Computed values

According to BLYP+D3, GeMg6O8 [Fm-3m] (3 GPa) has a calculated bandgap energy of 4.58 eV.
According to WC, GeHfV [P4/nmm] has a calculated bandgap energy of 0.00 eV.
According to DD-RSH-CAM, I6LaNa2Tl [R3] (2 GPa) has a calculated bandgap energy of 4.36 eV.
At the PBEsol level, AsBiLa4Sb2 [P2/m] shows a calculated bandgap energy of 0.00 eV.
At the HSE12+SOC level, rock-salt InN [Fm-3m] (+2.25% shear strain between [110] and [001]) shows a calculated bandgap energy of 1.42 eV. In the lab, unstrained InN (P63mc) shows a band gap of 0.7 eV (300 K, direct).
At the HISS level, HfPSiZr [R3m] (lattice parameters set to HfZrAsP values) shows a calculated bandgap energy of 0.00 eV.
According to HSE06, NbNiSi [Imma] has a calculated bandgap energy of 0.00 eV.
At the HSE06 level, GaInLaY [F-43m] shows a calculated bandgap energy of 0.00 eV.